crystal	system	functional	remark	result
clean ruthenium (0001) surface	reaction [C4H11O3P]* + Ru(tmm)(CO)3 → [C4H11O3P]Ru(tmm)(CO)2* + CO (Ru(tmm)(CO)3 = tricarbonyl(trimethylenemethane)ruthenium) at a full inhibitor layer of butylphosphonic acid (bound by BuPO3H2 → PC4H10O3* + ½ H2; 5.7 per nm²), slab cell with a surface area of 1.57 nm²	rev-vdW-DF2//r²SCAN+rVV10	not checked against measurements; from a constrained structure, not a true saddle; the reference layer relaxed to a lower form	transition-state energy referenced to the reactants at infinite separation 6.39 eV; activation barrier relative to the adsorbed state 6.72 eV
clean molybdenum (110) surface	reaction Mo(PhEt)2 → C16H19Mo* + H* (by C-H scission; Mo(PhEt)2 = bis(ethylbenzene)molybdenum) at a full inhibitor layer of 3-hexyne (bound by hexyne → C6H9* + ½ H2; 3.3 per nm²), less one molecule per cell,, slab cell with a surface area of 1.54 nm²	r²SCAN+rVV10	not checked against measurements; a structure isn't fully relaxed	transition-state energy referenced to the reactants at infinite separation -0.03 eV; ΔE_TS = E_TS(with inhibitor) − E_TS(without inhibitor), best site on each surface 3.49 eV; energy of the adsorbed products relative to the separated reactants -1.31 eV
a-SiO2 (4.1 OH/nm²)	reaction [C6H5N]H* + MoO2Cl2 → [C6H5N]MoO2Cl* + HCl at a full inhibitor layer of aniline (bound by aniline + OH* → C6H6N* + H2O; 3.4 per nm²), slab cell with a surface area of 1.45 nm²	r²SCAN+rVV10	not checked against measurements; one patch of a glass that a learned potential made; the slab has a lower form	transition-state energy referenced to the reactants at infinite separation 1.08 eV; activation barrier relative to the adsorbed state 1.68 eV; energy of the adsorbed products relative to the separated reactants 0.72 eV; ΔE_rxn (separated reactants → separated products) 0.64 eV
bare W(110)	reaction [S]* + HfCl4 → Cl* + [S]HfCl3* at a full inhibitor layer of benzenethiol (bound by PhSH → C6H5* + S* + ½ H2; 2.0 per nm²), 1.48 nm² cell	optB88-vdW//r²SCAN+rVV10	not checked against measurements	transition-state energy referenced to the reactants at infinite separation -0.99 eV; activation barrier relative to the adsorbed state 0.24 eV; energy of the adsorbed products relative to the separated reactants -1.02 eV; ΔE_rxn (separated reactants → separated products) 3.49 eV
clean copper (111) surface	reaction SiH2I2 → SiH2I* + I* at a full inhibitor layer of aniline (bound by aniline → C6H6N* + ½ H2; 5.4 per nm²), slab cell with a surface area of 1.48 nm²	rev-vdW-DF2//r²SCAN+rVV10	not checked against measurements; from a constrained structure, not a true saddle	transition-state energy referenced to the reactants at infinite separation 3.04 eV; activation barrier relative to the adsorbed state 3.34 eV
hydrogenated amorphous silicon carbonitride (a-SiCN:H, 39 at.% H, Si36N22C28H54 cell)	reaction Si-C + HF → Si-F + H-C of one molecule with one Si-C bond, at one 1.92 Å Si–C linkage selected for a low-energy saddle point, target Si bonded to 2 N and 2 C, leaving C to 1 H and 3 Si, with Si–C–X angles of 93°, 102° and 146°	rev-vdW-DF2 on r²SCAN+rVV10 geometries	barely checked against measurements; the glass is a bond-switching model; probably about 0.2 eV too low, to judge by coupled cluster on molecules	E(TS) − E(free molecule) − E(empty glass) 0.23 eV; energy barrier relative to the most stable pre-reaction complex at the bond 0.55 eV
amorphous Al2O3 with 7.2 OH per nm²	reaction acetone → C3H5O* + H* (as an enolate), 1.11 nm² cell	rev-vdW-DF2//r²SCAN+rVV10	r2SCAN+rVV10 missed its lab check on barriers; a lower path may exist; one patch of a glass that a learned potential made; other bonds change too; the slab has a lower form	transition-state energy referenced to the reactants at infinite separation 0.05 eV
a-LaAlO3	reaction La-O + H2O → La-OH + H-O of one molecule with one La-O bond, minimum encountered when sampling such bonds	PBE0-D3(BJ) on r²SCAN+rVV10 geometries	barely checked against measurements; a learned potential made the glass; probably about 0.2 eV too low, to judge by coupled cluster on molecules; the search is unsure in glasses with a metal; the molecule may have easier ways to react; the attacked bond doesn't fully break	E(TS) − E(free molecule) − E(empty glass) -0.88 eV
model native oxide of Cu: Cu2O(100), bridging OH coverage 5.6 per nm²	reaction C6H6N* + H2 → aniline + H* at a full inhibitor layer of aniline (bound by aniline + OH* → C6H6N* + H2O; 4.2 per nm²), slab cell with a surface area of 1.43 nm²	rev-vdW-DF2//r²SCAN+rVV10	r2SCAN+rVV10 missed its lab check on layers' densities and losses; a higher saddle may lie on the way; a lower path may exist	transition-state energy referenced to the reactants at infinite separation 1.51 eV; largest barrier from a minimum on the path itself 1.46 eV
amorphous Si3N4 with 4.3×10¹⁴ cm⁻² NH2 and 4.3×10¹⁴ cm⁻² NH	reaction N-H* + HfCp2Cl2 → N-Hf(C5H5)2Cl* + HCl (HfCp2Cl2 = dichlorobis(cyclopentadienyl)hafnium), slab cell with a surface area of 1.16 nm²	optB88-vdW//r²SCAN+rVV10	r2SCAN+rVV10 missed its lab check on barriers; its edge-sharing tetrahedra may be unusually reactive; one patch of a glass that a learned potential made; the slab has a lower form	transition-state energy referenced to the reactants at infinite separation -0.13 eV
bare (001) face of TiSi2 in the C54 structure (Strukturbericht notation)	reaction HfCp(NMe2)3 → Hf(NMe2)3* + C5H5* (HfCp(NMe2)3 = (cyclopentadienyl)tris(dimethylamido)hafnium), slab cell with a surface area of 1.57 nm²	r²SCAN+rVV10	this method missed its lab check on barriers; a higher saddle may lie on the way; the slab has a lower form	transition-state energy referenced to the reactants at infinite separation -1.81 eV
amorphous HfO2 with 6.7 OH per nm²	reaction O-H* + ZrCl4 → O-ZrCl3* + HCl, 1.19 nm² cell	r²SCAN+rVV10	this method missed its lab check on barriers; one patch of a glass that a learned potential made	transition-state energy referenced to the reactants at infinite separation -1.67 eV
bare TiN(100) surface	reaction MoO2Cl2 → MoO2Cl2* (between the inhibitors) at a full inhibitor layer of butyltrihydroxysilane (bound by Si(nBu)(OH)3 → SiC4H11O3* + ½ H2; 5.6 per nm²), less one molecule per cell,, slab cell with a surface area of 1.78 nm²	rev-vdW-DF2//r²SCAN+rVV10	not checked against measurements; the top may be a constrained point on the way into the layer	transition-state energy referenced to the reactants at infinite separation -0.09 eV; activation barrier relative to the adsorbed state 0.67 eV
native oxide of tungsten, modeled as amorphous WO3 with 4.1 OH per nm²	reaction [C4H12NSi]H* + MoO2Cl2 → [C4H12NSi]MoO2Cl* + HCl at a full inhibitor layer of bis(dimethylamino)dimethylsilane (bound by SiMe2(NMe2)2 + 2 H* → SiC4H13N* + C2H7N; 2.0 per nm²), slab cell with a surface area of 1.46 nm²	rev-vdW-DF2//r²SCAN+rVV10	not checked against measurements; from a constrained structure, not a true saddle; one patch of a glass that a learned potential made; other bonds change too; the reference layer relaxed to a lower form	transition-state energy referenced to the reactants at infinite separation 0.11 eV; activation barrier relative to the adsorbed state 0.83 eV
m-ZrO2(-111) hydroxylated with 4.5 bridging OH nm⁻²	reaction O-[C4H12NSi]* + Hf(NMe2)4 → O-Hf(NMe2)3* + [C4H12NSi]NMe2* (Hf(NMe2)4 = tetrakis(dimethylamido)hafnium) at a full inhibitor layer of bis(dimethylamino)dimethylsilane (bound by SiMe2(NMe2)2 + H* → SiC4H12N* + C2H7N; 2.3 per nm²), less one molecule per cell,, slab cell with a surface area of 1.33 nm²	rev-vdW-DF2//r²SCAN+rVV10	not checked against measurements; an unconfirmed saddle	transition-state energy referenced to the reactants at infinite separation 2.05 eV; activation barrier relative to the adsorbed state 3.52 eV
hydrogenated amorphous silicon nitride (SiN:H) with 20% H (modelled as Si44N62H26)	reaction Si-H + CH3OH → Si-OCH3 + H2 of one molecule with one Si-H bond, at one 1.47 Å bond picked as typical, with the attacked Si bonded to H at 1.47, N at 1.69, N at 1.70 and N at 1.71 Å, and the leaving H to 1 Si	rev-vdW-DF2 on r²SCAN+rVV10 geometries	barely checked against measurements; the glass is a bond-switching model; probably about 0.2 eV too low, to judge by coupled cluster on molecules	E(TS) − E(free molecule) − E(empty glass) 1.74 eV; energy barrier relative to the most stable pre-reaction complex at the bond 2.64 eV
H-free amorphous silicon oxycarbide with 9 at.% C (Si42C10O64 model)	reaction Si-O + H2O → Si-OH + H-O of one molecule with one Si-O bond, single typical site: bond length 1.61 Å, Si under attack with 4 O neighbors, departing O with 2 Si neighbors and a bond angle of 129°	PBE0-D3(BJ) on r²SCAN+rVV10 geometries	barely checked against measurements; the glass is a bond-switching model; probably about 0.2 eV too low, to judge by coupled cluster on molecules; the attacked bond doesn't fully break	E(TS) − E(free molecule) − E(empty glass) 1.39 eV; energy barrier relative to the most stable pre-reaction complex at the bond 1.79 eV
clean cobalt (0001) surface	reaction [C2H3O2]* + MoCl5 → Cl* + [C2H3O2]MoCl4* at a full inhibitor layer of acetic acid (bound by AcOH → C2H3O2* + ½ H2; 6.8 per nm²), less one molecule per cell,, slab cell with a surface area of 1.47 nm²	rev-vdW-DF2//r²SCAN+rVV10	not checked against measurements; from a constrained structure, not a true saddle; the top may be a constrained point on the way into the layer	transition-state energy referenced to the reactants at infinite separation -1.27 eV
a-TiO2 (4.1 OH/nm²)	reaction MoCl5 → MoCl4* + Cl* at a full inhibitor layer of acetylacetone (enol) (bound by Hacac + OH* → C5H7O2* + H2O; 2.0 per nm²), less one molecule per cell,, slab cell with a surface area of 1.46 nm²	r²SCAN+rVV10	not checked against measurements; from a constrained structure, not a true saddle; one patch of a glass that a learned potential made; the true top may be higher	transition-state energy referenced to the reactants at infinite separation -0.62 eV; activation barrier relative to the adsorbed state 0.58 eV; ΔE_TS = E_TS(with inhibitor) − E_TS(without inhibitor), best site on each surface 0.79 eV